Simulation summary

r2SCAN run on SnPb3S4 in R-3m, #166 finished: lowest optical phonon at the zone centre (negative if imaginary) = -39.66 cm⁻¹
HSE06 run on RhSrNaF6 in P312, #149 finished: calculated smallest direct gap = 4.694 eV